Within r2SCAN+rVV10, initially clean NiAl(110) after adsorption of 8.7 O atoms per nm² (0.92 nm² supercell) (remark: a rebuilt layer, which a real surface needn't reach; from a provisional projection; r2SCAN+rVV10's magnetism here may be an artefact) is found to have an O-Al ICOHP (avg.), added O attached to 3 Al of -5.29 eV and an average O–Al ICOBI of added O atoms coordinated to 3 Al of 0.50.